{"formula": "Si: the Si(001) surface with 1 Ge and 3 H added, structure 154ac7", "xc": "PBEsol", "energy difference ΔE with respect to the starting configuration [eV]": -0.37}
{"formula": "HfO2: monoclinic HfO2 with 1 Cu, 1 F and 1 H added, and 1 O removed, in charge state +1, structure 7be963", "xc": "PBEsol", "energy difference ΔE with respect to the starting configuration [eV]": -1.92}
{"formula": "ZrO2: monoclinic ZrO2 with 1 N, 1 Ti and 1 H added, and 1 Zr removed, in charge state −2, structure 427e2e", "xc": "PBEsol", "energy difference ΔE with respect to the starting configuration [eV]": -2.23}
{"formula": "SiO2: α-quartz with 1 B, 2 O and 1 H added, structure bd529b", "xc": "PBEsol", "energy difference ΔE with respect to the starting configuration [eV]": -0.02}
{"formula": "BN: monolayer hexagonal BN with 1 C, 1 O and 1 H added, and 1 B and 2 N removed, structure 02f426", "xc": "DFT-r2SCAN", "energy difference ΔE with respect to the starting configuration [eV]": -2.07}
{"formula": "AlN: AlN with 1 C added, and 1 Al and 2 N removed, in charge state +1, structure acd9c4", "xc": "PBEsol", "energy difference ΔE with respect to the starting configuration [eV]": -0.87}
{"formula": "GaN: GaN with 4 H added, structure 7e2d38", "xc": "PBEsol", "energy difference ΔE with respect to the starting configuration [eV]": -4.31}
{"formula": "Al2O3: α-Al2O3 with 1 C, 2 O and 2 H added, and 1 Al removed, in charge state −1, structure 7a33b2", "xc": "PBEsol", "energy difference ΔE with respect to the starting configuration [eV]": -1.19}